Task: estimate the r2SCAN+rVV10 result for C4H12N14O2 (P2_1/c).
Answer: shear elastic modulus 7.1 GPa, tensile modulus 19.0 GPa, Poisson's ratio (μ) 0.34, mass per unit volume 1.72 g/cm3, bulk modulus (K) 18.2 GPa and A^U 2.5